{"compound": "Cd2SnO4(010) surface", "space_group": "Pbam, No. 55", "system": "10.0 Å thick film", "method": "MACE-MPA-0 (machine-learned potential)", "surface energy γ [J/m^2]": 0.80}
{"compound": "Mg2Zn3S5", "space_group": "R3m", "system": "(11-20) surface, 5.8 Å film", "method": "DFT (PBEsol)", "surface energy γ [J/m^2]": 0.57}
{"compound": "Pd", "space_group": "Fm-3m", "system": "(001) surface, 17.7 Å film", "method": "PET-OMat-S (machine-learned potential)", "surface energy γ [J/m^2]": 1.48, "measured": "Pd (fcc, Fm-3m): mean surface energy = 2.1 J/m²"}
{"compound": "rock salt YN(001) surface", "space_group": "Fm-3m, No. 225", "system": "4.9 Å thick film", "method": "PET-OMAD-S+D3(BJ) (machine-learned potential)", "surface energy γ [J/m^2]": 1.55}
{"compound": "Ba2Sb(100) surface", "space_group": "I4/mmm, No. 139", "system": "7.9 Å thick film", "method": "DFT-LDA", "remark": "doubtful: it includes the strain energy of another functional's geometry", "surface energy γ [J/m^2]": 0.69}
{"compound": "ZnSiN2", "space_group": "R3m", "system": "(11-20) surface, 4.6 Å film", "method": "DFT (PBE)", "surface energy γ [J/m^2]": 1.27}
{"compound": "LaTaO4", "space_group": "Cmc21", "system": "(010) surface, 22.5 Å film", "method": "PET-OMAD-S (machine-learned potential)", "surface energy γ [J/m^2]": 0.45}
{"compound": "In2NSb(11-20) surface", "space_group": "R3m, No. 160", "system": "5.8 Å thick film", "method": "DFT (PBE)", "remark": "doubtful: it includes the strain energy of another functional's geometry", "surface energy γ [J/m^2]": 0.23}
{"compound": "Hg3Zn2SeTe4", "space_group": "R3m", "system": "(11-20) surface, 6.6 Å film", "method": "DFT-LDA", "remark": "doubtful: it includes the strain energy of another functional's geometry", "surface energy γ [J/m^2]": 0.27}
{"compound": "Mo2Co2Ni(110) surface", "space_group": "I4/mmm, No. 139", "system": "3.7 Å thick film", "method": "DFT-LDA", "remark": "doubtful: it includes the strain energy of another functional's geometry", "surface energy γ [J/m^2]": 3.19}
{"compound": "A-type Sc2O3(10-11) surface", "system": "10.3 Å thick film", "method": "SevenNet-0 (machine-learned potential)", "surface energy γ [J/m^2]": 1.45}
{"compound": "tetragonal YOF(100) surface", "system": "7.6 Å thick film", "method": "PET-OMat-S (machine-learned potential)", "surface energy γ [J/m^2]": 0.89}
{"compound": "ScInGaN3", "space_group": "P3m1", "system": "(11-20) surface, 9.5 Å film", "method": "RPBE", "remark": "doubtful: it includes the strain energy of another functional's geometry", "surface energy γ [J/m^2]": 1.66}
{"compound": "corundum-type Ti2O3", "space_group": "R-3c", "system": "(0001) surface, 9.3 Å film", "method": "DFT (PBE)", "remark": "doubtful: it includes the strain energy of another functional's geometry", "surface energy γ [J/m^2]": 1.58}
{"compound": "Ge5Si2C(11-20) surface", "space_group": "P3m1, No. 156", "system": "5.6 Å thick film", "method": "PET-OMAD-S (machine-learned potential)", "remark": "doubtful: the cells may differ in a second way, such as a distortion that only some of them made, so their differences needn't come from the stated change", "surface energy γ [J/m^2]": 0.64}
{"compound": "trirutile-type Li2TiF6(001) surface", "system": "13.4 Å thick film", "method": "DFT-LDA", "surface energy γ [J/m^2]": 0.49}